RuSi (Pm$\bar{3}$m, #221), osmium impurity atoms dissolved, rich limits from the elemental reference phases or the onset of spontaneous vacancy formation, neglecting secondary compound phases
functional: DFT-r2SCAN
remark: not checked against measurements
equilibrium activation energy for diffusion by the interstitial mechanism, relative to its most stable site (Ru-rich limit): 9.30 eV
equilibrium activation energy for diffusion by the interstitial mechanism, relative to its most stable site (Si-rich limit): 9.57 eV